When the Cd-As pair (Cd_{Ga}–As_{N}) in wurtzite GaN (P6_3mc) (charge 0, spin 1/2, about Cs symmetry, nucleus: N with 4 Ga at 1.94 to 1.96 Å, 3.2 Å from the atom with the most spin, mean of 2 alike) is calculated with hybrid DFT (HSE06), the PAW-sphere p spin population of the atom is 0.032 electrons.
When C on Si's site next to Ti on Si's site in β-Si3N4 (P63/m) (charge -3, spin 1/2, about C1 symmetry, nucleus: Si with 4 N at 1.65 to 1.75 Å, 3.08 Å from the atom with the most spin) is calculated with hybrid DFT (HSE06) (remark: the isotropic part lacks core polarization), the smallest-magnitude principal value of the ²⁹Si hyperfine tensor is -17.1 MHz, the ²⁹Si hyperfine parameter A_2 (principal values ordered by magnitude) is -17.5 MHz and the ²⁹Si HF tensor principal value A_ii (largest in magnitude) is -20.8 MHz.
When the nearest metal to an H on metal at an O vacancy holding one H (charge +1) in amorphous ternary oxide containing gallium and zinc in a mole ratio of 1 to 2 is calculated with r²SCAN ΔSCF (remark: not checked against measurements; a learned potential made the glass; some sites include a lasting rearrangement of the glass), the dispersion (1 s.d.) of gallium 2p core-level shifts among the 16 such sites occupied by gallium is 0.24 eV and the dispersion (1 s.d.) of zinc 2p core-level shifts among the 5 such sites occupied by zinc is 0.21 eV.
When the reaction GeCl2(g) + Cl* → GeCl3* (insertion in a surface bond) at a surface Ge atom on Cl-covered Ge(110) (lateral cell area of 1.36 nm²) is calculated with rev-vdW-DF2//r²SCAN+rVV10 (remark: not checked against measurements; includes the strain of a crowded layer), the E_ads before reaction (negative = bound) is -0.49 eV and the reaction energy relative to the separated reactants is 0.66 eV.
We ran hybrid DFT (HSE06) on the Zr-F pair (Zr_{Sc}–F_{O}) in cubic Sc2O3 (Ia-3) (lowest formation energy configuration for each q) (remark: the supercell may bias an open shell's anisotropy; not checked against measurements) and found that its minimum dE_f/dε over defect orientations for biaxial tensile strain in the (001) plane, q = +1, E_F at the VBM is -72 meV/%, its (dE_f/dε_∥)_max over orientations, (001) biaxial strain, tension positive, q = +1, E_F = E_VBM is -61 meV/%, its strain sensitivity of the defect formation energy under [110] uniaxial tensile stress, signed minimum over orientations (q = +1, Fermi level at VBM) is -38 meV/% and its maximum strain derivative of the defect formation energy over orientations, uniaxial tension along [110], charge state +1, Fermi level at the VBM is -14 meV/%.
We ran r²SCAN+rVV10 on the reaction Si-N + HBr → Si-Br + H-N of one molecule with one Si-N bond in amorphous phase of Si4O5N2 (for one 1.62 Å Si–N bond chosen for its low-energy transition state, attacked Si coordinated by 4 N, leaving N by 2 Si, Si–N–Si angle 142°) (remark: a learned potential made the glass) and found that its zero-point vibrational energy correction for the pre-reactive complex with respect to the separated molecule and glass is 0.04 eV.
We ran hybrid DFT (HSE06) on Mn on Ga's site in InGaZnO4 (P2/m) (Ga and Zn ordered in rows, charge -1, spin 5/2, about Cs symmetry, nucleus: O with 2 Zn at 1.93 Å, 1 Ga at 2.01 Å and 1 Mn at 2.06 Å, 2.06 Å from the atom with the most spin) and found that its oxygen-17 hyperfine interaction tensor eigenvalue closest to zero is -6.09 MHz, its ¹⁷O HFC principal value A_ii (second largest in magnitude) is -7.14 MHz, its principal component of A(¹⁷O) with the largest absolute value is -9.42 MHz and its core contribution to the ¹⁷O Fermi contact term is 1.06 MHz.
When a Pt-for-Si substitution in 4H-SiC (4H polytype, charge -2, spin 1, on the hexagonal site of Si, about C3v symmetry, nucleus: C with 3 Si at 1.82 to 1.83 Å and 1 Pt at 2.09 Å, 2.09 Å from the atom with the most spin, mean of 3 alike) is calculated with r²SCAN on HSE06 geometries (remark: the ground state is unsure), the spin density integrated over the atom's Voronoi cell is 0.213 electrons.
We ran RPBE on a single Zn adatom on bare θ-TaN(0001), ending in Ta (unreacted with the surface) (remark: the same calculation in r2SCAN+rVV10 missed its lab check) and found that its adatom adsorption energy vs. free atom, sign chosen so that positive means bound is 1.40 eV.
We ran LAK + Landauer transport on Si at the grain boundary of a Σ13 (510)[001] symmetric tilt bicrystal of bcc W (interstitial, 1.3 solute atoms/nm²) (remark: the same calculation in r2SCAN missed its lab check on pure metals' clean boundaries; may not be converged) and found that its solute-induced increase in specific grain boundary resistance is 0.013 fΩ m², its specific resistance is 0.870 fΩ m², its mean probability of electron backscattering at the interface is 40.3 % and its Landauer–Büttiker conductance per unit area is 0.4634 ×10¹⁵ S/m².
We ran r²SCAN+rVV10 on the band of the antisymmetric deformation of CH3 bonded to two Mo and Pt (the lower in wavenumber of 2 such; one mode per cell) at the reacting site after the step Pt(MeCp)Me3 → Pt(MeCp)Me2* + Me* on bare molybdenum (110) substrate (A_cell = 1.1 nm²) (remark: not checked against measurements; other bonds also changed, which the equation doesn't show; the product may have lower forms) and found that its integrated IR absorption intensity per cell, polarised along the surface normal is 0.6 km/mol.
We ran DFT (r2SCAN) on an In atom (bonded to 6 O; 3.73 Å from the defect) at interstitial H (charge -1; as H on metal; nearest metals Zn at 1.7 Å, In at 1.9 Å, In at 3.1 Å, Zn at 3.2 Å and In at 3.2 Å) in amorphous oxide with a metal composition of In:Ga:Zn = 4:1:1 (remark: not checked against measurements; a learned potential made the glass; usually not the lowest form at this charge; without the cell's charged background, about 0.2 eV higher per unit of positive charge; with the core hole its sign may differ) and found that its In 1s BE shift (initial state only) vs. mean In BE of the defect-free film is -0.09 eV and its In 1s binding energy shift in the initial-state approximation, relative to the same atom without the defect is -0.03 eV.